Simulation summary

WIrCo2 [Cmcm] ((010) biaxial strain, ε = -1.6%) was studied in r2SCAN, where its magnetic moment equals 0.34 μB/atom.

Within v2-sregTM, RaSr2PdO5 [Immm] (+0.8% uniaxial strain along [010]) is found to have a density of states within about 0.2 eV of the Fermi level of 0.243 states/eV per atom.

Within r2SCAN+rVV10, Ta2WVS8 [Imm2] is found to have a density of states within about 0.4 eV of the Fermi level of 0.514 states/eV per atom.

HgCoC4N4Se4 [I-4] was studied in GW (G0W0 from r2SCAN), where its theoretical band gap equals 3.28 eV.